* Co2AgAl (P3m1, No. 156): PBEsol c12 139.9 GPa, c13 94.42 GPa, c33 266.4 GPa, c44 57.92 GPa, largest single-site spin moment (m_max) 1.831 μ_B, Poisson's ratio ν_H in the Hill approximation 0.335